Simulation summary

formula  space group  system  functional  remark  result
ordered Mn$_8$Sn$_{0.5}$Ge$_{0.5}$  No. 12  -  r2SCAN  -  lattice constant a 8.331 Å; lattice constant b 7.555 Å; lattice constant c 7.073 Å; density 8.812 g/cm³; mean distance to the nearest neighbour 2.327 Å; β of the conventional cell 115.0 °
MnFe$_2$Ni  No. 123  (001) plane strained biaxially by -1.6%  PBEsol  doubtful  lattice constant a 2.403 Å; lattice constant c 7.146 Å; density 9.065 g/cm³; mean distance to the nearest neighbour 2.403 Å; shortest distance from Fe to its first shell of neighbours 2.403 Å; longest distance from Fe to its first shell of neighbours 2.481 Å